At the r2SCAN meta-GGA level, ordered Cs<sub>2</sub>Te<sub>2.5</sub>Se<sub>0.5</sub> in Cm shows a mean distance from Te to its nearest neighbour of 2.716 Å and a mean distance from Se to its nearest neighbour of 2.606 Å.